Simulation summary

| Compound | System | Functional | Remark | Result |
|---|---|---|---|---|
| CH2C(O)CHCC(C)CC* + O* → CHC(O)CHCC(C)CC* + OH* step on the (10-11) surface of Ru | - | rev-vdW-DF2 | not checked against measurements | reaction energy (each species adsorbed separately) 0.49 eV |
| H abstraction from adsorbed SiH2OC(CH3)(CHC(CH3)(O)), giving SiHOC(CH3)(CHC(CH3)(O))* + H*, on Mo(111) | - | RPBE//rev-vdW-DF2 | not checked against measurements | reaction energy (each species adsorbed separately) -0.24 eV |
| amorphous SiO2 with 4.1 OH per 100 Å² of surface | reaction C6H4N3* + H* → benzotriazole at a full inhibitor layer of benzotriazole (bound by benzotriazole + OH* → C6H4N3* + H2O; 2.1 per nm²), supercell area of 1.45 nm² | optB88-vdW//r2SCAN+rVV10 | r2SCAN+rVV10 missed its lab check on layers' densities and losses; one patch of a glass that a learned potential made; the slab has a lower form | reaction energy (to the adsorbed products) 1.77 eV; reaction energy (to the separated products) 2.88 eV; desorption energy of the gaseous product 1.11 eV |